Calculated properties

[ωB97M-V/SMD//B3LYP-D4] aqueous Ge-O scission with F⁻ as the etching species (GeCl3-OGeH3 cluster for GeO2), 3 further explicit waters, etchant at 1 mol/L, associative path (remark: this method missed its lab check; the change with temperature is unreliable; rough, as its top isn't a saddle): Gibbs energy barrier at 80 °C (largest rise from the reactants or any minimum reached first) = 52.4 kJ/mol, log10 of the Eyring rate per bond in s⁻¹ (80 °C, 1 mol/L of etchant) = 5.1
[ωB97M-V//r²SCAN+rVV10 with a CCSD(T) cluster correction] α-cristobalite SiO2(101) with 4.9 single silanols per nm², reaction O-SiH(NMe2)2* → O-SiH(NMeCH2)* + HNMe2 (hydrogen transfer between ligands; following O-H* + SiH(NMe2)3 → O-SiH(NMe2)2* + HNMe2; the grafted Si is bonded to one O of the surface), 1.63 nm² cell (remark: not checked against measurements; a lower path may exist; other bonds change too): reverse barrier (from the adsorbed products) = 1.26 eV
[HISS] O interstitial in amorphous In-Ga-Zn-O (In:Ga:Zn = 5:1:3), at a site where it rests at charge 0 as a peroxide ion, with O bonded to Zn at 2.02 Å, Zn at 2.10 Å, In at 2.23 Å, and O bonded to Zn at 2.00 Å, In at 2.31 Å, Fermi level at the conduction band minimum, against ½O2 (remark: a learned potential made the glass; not checked against measurements, and a related check on crystals missed; a single hole may be bound too weakly; one site in one model): formation energy (charge -1) = -0.39 eV
[r²SCAN+rVV10] a free-standing (110) film of 4 cation layers cut from tetragonal (P42/nmc) HfO2, indexed on a 3.6 × 3.6 × 5.2 Å cell, with 2 H2O taken up on each face per 26 Å² cell (remark: not checked against measurements): mean cation Bader charge in cation layer 1 (counted from the surface, mean of both faces) = 2.70 e, mean cation Bader charge in cation layer 2 (counted from the surface, mean of both faces) = 2.66 e
[r²SCAN with HSE06 band edges] cubic boron nitride, interstitial iron atom (Fe_i) (remark: a lower state may be missing; such peaks were too low in GaN): emission peak if radiative (electron capture at charge +2) = 2.57 eV
[ωB97M-V/SMD//B3LYP-D4 with no outer waters] [Co(NH3)3(OH)]⁺(aq), tetrahedral, quartet: HOMO energy = -9.643 eV, LUMO energy (may be a diffuse state) = 0.704 eV, continuum solvation energy = -312.1 kJ/mol, dipole moment (about the center of mass) = 10.12 D
[rev-vdW-DF2//r²SCAN+rVV10] clean molybdenum (110) surface, hexafluoroacetylacetone (enol) adsorbed, 1.12 nm² cell (remark: this method missed its lab check on desorption): molecular adsorption energy (negative if bound) = -3.14 eV
[r²SCAN+rVV10] hydroxylated alpha-Al2O3 (0001) carrying 15.3 × 10¹⁴ bridging OH/cm², band of the antisymmetric deformation of CH3 bonded to Si (6 modes per cell) at the reacting site after the step O-H* + SiMe3(NMe2) → O-SiMe3* + HNMe2, 1.4 nm² cell (remark: such values missed their lab check in r2SCAN+rVV10; the product may have lower forms): harmonic wavenumber of the band's lowest mode = 1437 cm-1, harmonic wavenumber of the band's highest mode = 1485 cm-1
[r²SCAN ΔSCF on r²SCAN+rVV10 geometries] NH2-terminated AlN(0001) with NH3 replacing NH2 on one in four of the top Al atoms, Al atom (bonded to 3 Cl, and to 3 N of the surface) of intact adsorbed AlCl3, coverage 1.00 per nm² (remark: not checked against measurements; the slab has an unscreened polarization field): core-level Al 2p3/2 binding-energy shift (relative to Al bonded to 3 Cl in gaseous AlCl3) = -5.01 eV, initial-state part of the Al 2p3/2 shift (relative to Al bonded to 3 Cl in gaseous AlCl3) = -3.53 eV, final-state (screening) part of the Al 2p3/2 shift (relative to Al bonded to 3 Cl in gaseous AlCl3) = -1.48 eV
[ωB97X-D3(BJ)] gaseous SiMe3(vinyl)⁺, doublet, cation of: vinyltrimethylsilane: shortest Si-C distance (center to ligand) = 1.842 Å, longest Si-C distance (center to ligand) = 1.924 Å, smallest C-Si-C angle = 89 degrees, largest C-Si-C angle = 116 degrees
[RPBE ΔSCF on r²SCAN+rVV10 geometries] Ru(0001), with a full layer of H in fcc hollows, F atom (in C4HF6; bonded to C; F-C 1.31 Å; one of 2 alike) of reacted hexafluorobutadiene (turned into C4HF6 (with H from the slab, on Ru)), coverage 0.99 per nm² (remark: not checked against measurements; other products may be lower): core-level F 1s binding-energy shift (relative to F bonded to C in gaseous C4F6, 1.31 Å from its heavy neighbour, after adding the adsorbate-free surface's work function) = -2.16 eV
[scalar-relativistic LDA] cobalt–osmium neutral-atom pair in isolation, lowest electronic state found, relative to the separate atoms (remark: not checked against measurements; lacks spin-orbit coupling, which matters here): interaction energy (1.6 Å apart) = 0.007 eV, interaction energy (1.8 Å apart) = -4.186 eV, interaction energy (2 Å apart) = -5.179 eV
[r²SCAN+rVV10] short-circuited Pt(111)/wurtzite Al0.67Sc0.33N(0001)/Pt(111) capacitor, 8 cation planes thick, ordered alloy with zigzag chains of the rarer cation, fcc Pt strained to fit the film, abrupt single-domain model, with 1/3 N added for each outermost cation at its top interface, polarized toward the top interface, planes counted from the interface that the polarization points away from (remark: not checked against measurements): mean cation Bader charge in cation plane 7 = 2.23 e, mean cation Bader charge in cation plane 8 = 2.20 e
[DFT-r2SCAN] GaAs (gallium arsenide), nitrogen–vacancy complex (N_As–V_As), charge +1 (remark: such values missed their lab check, which had only other elements; one k-point can split like atoms by about 0.3 eV): initial-state Ga 2p binding-energy shift from the perfect crystal (one atom 1.6 Å from the defect's centre) = 1.19 eV, initial-state Ga 2p binding-energy shift from the perfect crystal (one atom 2.8 Å from the defect's centre) = 0.66 eV, initial-state Ga 2p binding-energy shift from the perfect crystal (one atom 2.9 Å from the defect's centre) = 0.76 eV, initial-state Ga 2p binding-energy shift from the perfect crystal (one atom 3.0 Å from the defect's centre) = 0.58 eV, initial-state Ga 2p binding-energy shift from the perfect crystal (one atom 3.5 Å from the defect's centre) = 0.81 eV, initial-state Ga 2p binding-energy shift from the perfect crystal (one atom 3.9 Å from the defect's centre) = 0.57 eV
[r²SCAN+rVV10] Ge(100)-(2×1):Cl with one Cl on each dimer atom, etch step (*Ge)GeCl3 + *Ge-Cl → *Ge-*Ge + GeCl4(g), where the two that stay were already bonded before the step (GeCl4 leaving, with a neighbour's Cl; once the site has reacted with 2 Cl2), 1.28 nm² cell (remark: this method missed its lab check on barriers; includes a rearrangement after desorption; includes the strain of a crowded layer): overall barrier (largest rise from any state to a later one, desorption included) = 0.43 eV
[DFT-r2SCAN] zinc-blende GeSi, missing silicon atom (V_Si), an ordered alloy, net spin 1 μB at charge +1 and 0 μB at charge 0 (remark: the spin is unsure; such energies were too low in their lab check): vertical emission energy if radiative (electron capture at charge +1) = 0.66 eV, vertical photoionization energy (hole release from charge +1) = 0.11 eV